DFT results

Q: What does r²SCAN shifted to the HSE06 gap give for rhombohedral Be2(BO3)F (space group R-3c)?
A: The no(589 nm) is 1.51 and the refractive index for 589 nm light polarised parallel to the c-axis is 1.43.

Task: estimate the r2SCAN meta-GGA result for orthorhombic LaRu2B2 (space group Fddd).
Answer: average Bader volume of La 20.5 Å³, average Bader volume of Ru 17.6 Å³ and average Bader volume of B 10.0 Å³